Calculated properties

clean Si(001)-2×1, with its top layer of Ge, neutral S atom on Si's site, 2.36 nm² cell
functional: RPBE//r2SCAN+rVV10
remark: r2SCAN+rVV10 missed its lab check; includes a rearrangement of the surface; may include the trapping of the dopant's carrier
E(layer 4, under a dimer row) − E(layer 9): -1.22 eV